Calculated properties

| formula | system | theory | remark | result |
|---|---|---|---|---|
| wurtzite-type AlN with scandium substituted on 33.3% of the cation sites | (0001) film at +3% biaxial strain, one quasi-random Al32Sc16N48 cell, single domain | r2SCAN | not checked against measurements; functionals disagree widely | piezoelectric tensor component e$_{33}$ 3.57 C/m2 |
| Si-substituted wurtzite Al$_{0.75}$Sc$_{0.25}$N (cation-site fraction 6.25%) with compensating cation vacancies (cation-site fraction 2.08%) | (0001) film at -1% biaxial strain, one quasi-random Al32Sc12Si3N48 cell, single domain | LDA | not checked against measurements | piezoelectric tensor component e$_{33}$ 2.16 C/m2; piezoelectric tensor component e$_{31}$ -0.67 C/m2; piezoelectric tensor component e$_{15}$ -0.38 C/m2; e$_{31}$,f -1.77 C/m2 |
| Ce-substituted Pca2₁ ZrO$_{2}$, 12.5% of cation sites | (001) film at +2% biaxial strain, one quasi-random Zr28Ce4O64 cell, single domain, axis 1 the long one and 3 along the polarization as counted from fluorite | PBEsol | not checked against measurements | piezoelectric tensor component e$_{33}$ -2.35 C/m2; piezoelectric tensor component e$_{31}$ -2.74 C/m2; piezoelectric tensor component e$_{32}$ -2.02 C/m2; piezoelectric tensor component e$_{15}$ -0.46 C/m2; piezoelectric tensor component e$_{24}$ 0.60 C/m2 |
| wurtzite-type GaN with boron substituted on 16.7% of the cation sites | (0001) film at +2% biaxial strain, one quasi-random Ga40B8N48 cell, single domain | r2SCAN+rVV10 | not checked against measurements | piezoelectric tensor component e$_{33}$ 0.95 C/m2; piezoelectric tensor component e$_{31}$ -0.09 C/m2; piezoelectric tensor component e$_{15}$ -0.08 C/m2; e$_{31}$,f -0.31 C/m2 |